Calculated properties

| compound | symmetry | system | functional | highest long-lived on-site d-electron moment in the paramagnetic (PM) phase [μB] | maximum short-time (τ = 0) d-shell moment [μB] |
|---|---|---|---|---|---|
| MgFe$_{6}$Ge$_{6}$ | P6/mmm | neutral V$_{\mathrm{Ge}}$ (site 2 of 3), 39-atom cell | PBEsol+DMFT | 1.470 | 2.168 |